DFT results

r2SCAN+rVV10 predicts that Ag2TlKBr6 (R3, #146) has a 3p-projected electron count per K site in the occupied bands of 6.0, a VBM-referenced center of mass of the occupied K 3p partial DOS of -12.88 eV, a 6s-projected electron count per Tl site in the occupied bands of 1.2, a VBM-referenced center of mass of the occupied Tl 6s partial DOS of -6.47 eV, a 6p-projected electron count per Tl site in the occupied bands of 1.4 and a 4d-projected electron count per Ag site in the occupied bands of 9.9.